First-principles data

Crystal; Space group; Case; Theory; Result
Mg2CuTeO6; P1; neutral O vacancy (site 1 of 6), 30-atom cell; DFT-PBEsol; "net spin moment of the cell 3 μB; largest spin moment on one atom 0.611 μB"
Zr4C2SbS; No. 187; -; DFT-HSE06; density of states within about 0.4 eV of the Fermi level 0.309 states/eV per atom
CuSiAsS; R3m; (11-20) surface, 9.4 Å film; DFT-HSE06; theoretical smallest direct gap 1.247 eV
W2ReS4Se2; No. 8; two-dimensional structure, 1 layer; rVV10; density of states within about 0.2 eV of the Fermi level 0.519 states/eV per atom
ZrAu2; No. 139; (100) slab, 8.9 Å film; r2SCAN+SOC; surface energy 1.93 J/m²
HfZrSSe3; No. 164; -; r2SCAN+D3(BJ); "lattice constant a 3.742 Å; lattice constant c 24.42 Å"
Sc6ZnTe2; P-62m; Y substituting for Sc (12-fold site), 1 in 18; DFT-PBEsol; substitution energy 0.30 eV
Pb2CdSeTe2; No. 156; (11-20) slab, 8.7 Å film; BLYP; electron affinity 3.63 eV
Sc3Ti3FeSb2; No. 189; -; TPSS; formation energy -0.54 eV per atom
Pb2CdS2Se; P1; -; optB88-vdW; electron effective mass 0.26 electron masses
SrPt2GaGe; No. 129; neutral Pt-site vacancy (V(Pt)) (4-fold site), 30-atom cell, from the pure elements; DFT-r2SCAN; formation energy 1.21 eV
Zr6MoAg; No. 12; Pb-on-Mo substitution (Pb(Mo)), 1 in 4; DFT-PBEsol; substitution energy -0.48 eV
LaY4P5; No. 71; -; DFT-PBEsol; elastic Debye temperature 404.7 K
Rb2WF4Cl2; No. 12; (010) slab, 9.2 Å film; PET-MAD-S 1.6 (machine-learned potential); surface energy 0.37 J/m²
alpha-Ti; P63/mmc; (10-11) surface, 11.0 Å film; DFT-r2SCAN; density of states within about 0.2 eV of the Fermi level 1.550 states/eV per atom
Y2ZrCo2; Immm; (100) surface, 7.5 Å film; DFT-r2SCAN; density of states within about 0.2 eV of the Fermi level 0.985 states/eV per atom